1. H-terminated Si(001)-(2×1), reaction SnCl2(g) + H* → SnHCl2* (insertion in a surface bond) at a surface Si atom, 2.36 nm² cell: transition-state theory on HSE06-D3(BJ)//r2SCAN+rVV10 with a CCSD(T) cluster correction (remark: not checked against measurements) log10 of the reaction rate per free site (s⁻¹) from the gas phase at 1 Torr and 400 °C -5.8, log10 of the reaction rate per free site (s⁻¹) from the gas phase at 1 Torr and 600 °C -4.0, log10 of the reaction rate per free site (s⁻¹) from the gas phase at 1 Torr and 800 °C -2.9, log10 of the reaction rate per free site (s⁻¹) from the gas phase at 1 Torr and 1000 °C -2.1, log10(k/s⁻¹) from the adsorbed state at 400 °C 1.1, log10(k/s⁻¹) from the adsorbed state at 600 °C 3.8
2. α-cristobalite SiO2(101) surface with 4.9 single silanols/nm², etch step (*O)2SiF2 + COF2(g) → (*O)SiF3 + *OCOF (COF2 breaking the Si-O back bond; once the site has reacted with 1 HF), 1.63 nm² cell: transition-state theory on HSE06-D3(BJ)//r2SCAN+rVV10 with a CCSD(T) cluster correction (remark: r2SCAN+rVV10 missed its lab check on barriers) log10 of the reaction rate per free site in s⁻¹ from the gas phase at 1 Torr and 25 °C -32.0, log10 of the reaction rate per free site in s⁻¹ from the gas phase at 1 Torr and 250 °C -18.2, log10 of the reaction rate per free site in s⁻¹ from the gas phase at 1 Torr and 600 °C -10.6, log10(k/s⁻¹) for barrier crossing from the adsorbed state at 25 °C -26.8, log10(k/s⁻¹) for barrier crossing from the adsorbed state at 250 °C -10.5, log10(k/s⁻¹) for barrier crossing from the adsorbed state at 600 °C -1.8
3. otherwise H-covered Si(110), reaction C2H2(g) → C2H2* (addition to dangling bonds; one C atom bonds to each site) at two top atoms that surface each other across a trough (bare Ge and bare Ge), 1.25 nm² cell: transition-state theory on HSE06-D3(BJ)//r2SCAN+rVV10 (remark: r2SCAN+rVV10 missed its lab check on barriers; a lower path may exist) log10 of the reaction rate per free site in s⁻¹ from the gas at 1 Torr and 400 °C 4.6, log10 of the reaction rate per free site in s⁻¹ from the gas at 1 Torr and 600 °C 4.5, log10 of the reaction rate per free site in s⁻¹ from the gas at 1 Torr and 800 °C 4.6, log10 of the reaction rate per free site in s⁻¹ from the gas at 1 Torr and 1000 °C 4.6, log10(k/s⁻¹) from the adsorbed state at 400 °C 11.2